{"formula": "initially bare Al(110), after adsorbing 8.9 H per nm²", "case": "reaction H(g) → H(surface), 0.90 nm² cell", "xc": "rev-vdW-DF2//r2SCAN+rVV10", "remark": "r2SCAN+rVV10 missed its lab check; a rebuilt layer, which a real surface needn't reach", "integral reaction energy at this coverage, averaged from zero coverage [eV]": -2.42}
{"formula": "H monomer on Ru(0001)", "xc": "transition-state theory on r2SCAN+rVV10", "remark": "this method missed its lab check on barriers; the program warned about an electronic state; only a scale, as the barrier is under 3 kT", "hopping rate per path in the easiest direction at 400 °C [s⁻¹]": 1.4e+12}
{"formula": "GaInO4Zn", "sg": "R3m", "case": "substitutional Sb on the Zn site", "xc": "r²SCAN", "shortest Sb–O bond length, q = +3 [Å]": 1.90, "Sb displacement from the ideal lattice site, charge state +3 [Å]": 0.11, "shortest Sb–O bond length, q = +2 [Å]": 1.99, "Sb displacement from the ideal lattice site, charge state +2 [Å]": 0.06, "shortest Sb–O bond length, q = +1 [Å]": 2.10, "Sb displacement from the ideal lattice site, charge state +1 [Å]": 0.06}
{"formula": "HF-induced splitting of Si(OSiH3)(OH)2-OSiH3 (SiO2 model cluster) at its Si–O bond under aqueous conditions", "case": "associative pathway, 2 additional explicit waters, etchant concentration 1 mol/L", "xc": "ωB97M-V/SMD//B3LYP-D4", "remark": "this method missed its lab check; in ωB97M-V/SMD it lies below a neighboring minimum, so is no barrier from that side", "ΔG of TS2 vs. separated reactants (H transfer, 25 °C) [kJ/mol]": 46.9}
{"formula": "isolated neutral Si–I diatomic system", "case": "lowest state found, E(AB) − E(A) − E(B)", "xc": "scalar-relativistic ωB97M-V", "remark": "not checked against measurements", "energy relative to the separated atoms at R = 0.6 Å [eV]": 825.5, "energy relative to the separated atoms at R = 0.7 Å [eV]": 503.4, "energy relative to the separated atoms at R = 0.8 Å [eV]": 311.1, "energy relative to the separated atoms at R = 0.9 Å [eV]": 199.7, "energy relative to the separated atoms at R = 1 Å [eV]": 133.3, "energy relative to the separated atoms at R = 1.1 Å [eV]": 91.48}
{"formula": "Sn(NMe2)4 adsorbed on Si(111), with one H on each top Si atom", "case": "molecular adsorption, coverage 0.87 nm⁻²", "xc": "rev-vdW-DF2//r2SCAN+rVV10", "remark": "not checked against measurements", "binding energy to the surface (negative if bound) [eV]": -0.47}
{"formula": "B-O bond cleavage in B(OH)2-OSi(OH)3 (a borosilicate glass cluster model) by HF with H3O⁺ in aqueous solution", "case": "3 additional explicit water molecules, 1 M preassociated etchant, associative pathway", "xc": "B3LYP-D4/C-PCM", "remark": "this method missed its lab check", "Gibbs free energy at 25 °C of the upper point relative to the lower point (points taken from the ωB97M-V barrier) [kJ/mol]": 36.2}
{"formula": "isolated Pt atom on free-standing monolayer h-BN with a four-atom hole (one N and its 3 neighbours) passivated by one H on each of its 6 rim atoms", "xc": "RPBE on r2SCAN+rVV10 geometries", "remark": "not checked against measurements", "permeation barrier across the sheet, referenced to the landing site [eV]": 1.20}
{"formula": "gaseous WCl5(NCO)", "case": "name: pentachloro(isocyanato)tungsten", "xc": "ωB97X-D3(BJ)", "Hirshfeld charge q(W) [e]": 0.63, "net charge on each Cl atom from Hirshfeld population analysis [e]": -0.11, "Hirshfeld charge on the isocyanato ligand [e]": -0.11}
{"formula": "*Rh(CH2CHCH2)(CO)2 → *Rh(CH2CHCH)(CO)2 + *H over Rh(111)", "xc": "RPBE//rev-vdW-DF2", "remark": "this method puts whole depositions too far uphill", "ΔrE for separately adsorbed species [eV]": 0.27}
{"formula": "Sc-doped wurtzite GaN with Sc on 50% of cation sites", "case": "(0001) film, biaxial strain ε = -2%, one quasi-random cation arrangement in a Ga24Sc24N48 cell", "xc": "GGA-PBEsol", "remark": "not checked against measurements", "stiffened longitudinal acoustic velocity along c [km/s]": 6.79}
{"formula": "La-doped HfO2/SiO2 on Si(001)", "case": "O atom (bonded to 3 Hf at 2.09 to 2.16 Å; 5.3 Å into the amorphous HfO2 from the SiO2/HfO2 interface nearest the channel's lower face) in a stack", "xc": "HSE06 ΔSCF", "remark": "atoms' shifts narrowly missed their lab check; one small model of the interface; includes this model's interface dipole", "ΔEB(O 1s) relative to the average inside the amorphous SiO2 on the upper channel face [eV]": -2.10}
{"formula": "gas-phase dissociation Ir(CNMe) → Ir + CNMe", "case": "CNMe: methyl isocyanide", "xc": "r2SCAN-D4//ωB97X-D3(BJ)", "remark": "not checked against measurements", "BDE(0 K) [eV]": 3.11}
{"formula": "formation of SiF2(OH)2 and SiH4 from H2O and SiF2(OH)(SiH3) in aqueous solution", "case": "in pure water, 1 M undissociated molecules, continuum solvation only", "xc": "ωB97M-V/C-PCM//B3LYP-D4", "remark": "checked against only a few measurements", "ΔG at 25 °C [kJ/mol]": -128.7}
{"formula": "Co", "sg": "P63/mmc", "case": "Mn on Co's site at the basal ⟨a⟩ edge dislocation, Burgers vector 1/3⟨11-20⟩, line along ⟨1-100⟩, glide plane (0001), one defect per 8.7 Å of line", "xc": "RPBE", "remark": "the guest's moment changes sign between sites or methods", "Hirshfeld magnetic moment of Mn at the dislocation core [μ_B]": 3.13}
{"formula": "F on O's site in amorphous In-Ga-Zn oxide (In:Ga:Zn = 5:1:6)", "case": "mean over sites", "xc": "r²SCAN", "remark": "a learned potential made the glass; not checked against measurements", "reaction energy Er for occupying the vacant O site from ½F2 (charge state going from 0 to +1, electron chemical potential at the CBM, negative if downhill) [eV]": -4.68}
{"formula": "wurtzite Al0.67Sc0.33N with Mg on 12.5% of the cation sites and compensating vacancies on 4.17% of the N sites", "case": "zero external stress, random alloy modelled by one Al26Sc16Mg6N46 SQS, no domain walls", "xc": "GGA-PBEsol", "remark": "not checked against measurements", "e33 piezoelectric coefficient [C m⁻²]": 3.08, "e31 piezoelectric coefficient [C m⁻²]": -0.68, "e15 piezoelectric coefficient [C m⁻²]": -0.24, "e31,f [C m⁻²]": -3.45}
{"formula": "amorphous In-Zn oxide (In:Zn = 1:1)", "case": "Zn atom (bonded to 4 O at 1.89 to 2.01 Å), defect-free, quenched sample 4", "xc": "r2SCAN with semicore states", "remark": "such values missed their lab check; a learned potential made the glass", "C_Q(⁶⁷Zn) [MHz]": 25.6}
{"formula": "hydroxyl-terminated α-Al2O3(0001) (bridging OH, 15.3 nm⁻²)", "case": "ordered monolayer of the silanetriol C18H40O3Si (O-H* + R-Si(OH)3 → O-Si(OH)2R* + H2O, R = octadecyl)", "xc": "r2SCAN+rVV10 on rev-vdW-DF2 geometries", "remark": "not checked against measurements; the silanes aren't cross-linked; a small difference, which magnifies errors", "grafting energy per additional molecule between grafting densities of 3.41 and 5.11 nm⁻² (negative = favourable) [eV]": -0.4}
{"formula": "methylated amorphous SiO2 (a model of SiOCH), with 2.8 Si-CH3 and 1.4 OH per nm²", "case": "reaction [C2H3O2]* + RuCpEt(CO)2 → [C2H3O2]Ru(C5H5)Et(CO)* + CO (RuCpEt(CO)2 = dicarbonyl(cyclopentadienyl)(ethyl)ruthenium) at a full inhibitor layer of acetic acid (bound by AcOH + OH* → C2H3O2* + H2O; 0.7 per nm²), 1.45 nm² cell, gas at 10 Pa", "xc": "transition-state theory on HSE06-D3(BJ)//r2SCAN+rVV10", "remark": "not checked against measurements; an unconfirmed saddle; one patch of a glass that a learned potential made; the slab may have a lower form; with estimated vibrations", "log10(k/s⁻¹) from the adsorbed state at 250 °C": -11.7}
{"formula": "CoSi2", "sg": "Fm-3m", "case": "Zn on Si's site", "xc": "LAK + defect scattering theory", "remark": "not checked against measurements", "dρ_0/dc (c → 0) [μΩ cm per at.%]": 7.56}
{"formula": "slab of Ge(111) whose top-layer atoms are each capped with one H", "case": "etch step (*Ge)3GeF + HCl(g) → (*Ge)2GeClF + *GeH (HCl breaking the Ge-Ge back bond), computational cell spanning 1.25 nm² in the surface plane", "xc": "RPBE//r2SCAN+rVV10", "remark": "r2SCAN+rVV10 missed its lab check on barriers", "E_act (adsorbed reactants → TS) [eV]": 2.06, "ETS (relative to separated reactants) [eV]": 1.99, "reverse barrier [eV]": 1.21}
{"formula": "6.25 cat.% Ge-doped tetragonal ZrO2 (P42/nmc) with 1.56% uncompensated O vacancies per O site", "case": "zero pressure, one Zr30Ge2O63 SQS", "xc": "r2SCAN+rVV10", "mean Ge charge state from Bader partitioning, positive for electron loss [e]": 1.92, "mean Zr charge state from Bader partitioning, positive for electron loss [e]": 2.69, "mean O charge state from Bader partitioning, positive for electron loss [e]": -1.34}
{"formula": "F-covered W(110) (3.5 F atoms per nm² on the terrace)", "case": "etch step *WO2F + *F → WO2F2(g) (the W is an adatom, and takes F from the terrace), simulation cell with a 1.13 nm² cross-section parallel to the surface", "xc": "rev-vdW-DF2//r2SCAN+rVV10", "remark": "not checked against measurements; other bonds change too; the saddle may be that of another motion", "barrier height [eV]": 0.10, "transition-state energy relative to the adsorbed products [eV]": 0.15, "overall activation energy with desorption included, taken as the largest climb from any state to a later one [eV]": 3.89}